Calculated properties

[SevenNet-l3i5 (machine-learned potential)] TiZrPbSnO6 (space group Pmm2) (remark: doubtful: the cell and its end members may not have kept one structure): enthalpy of mixing ΔH_mix from the P4mm end members Pb2ZrTiO6 and Sn2ZrTiO6 = -5.152 meV atom⁻¹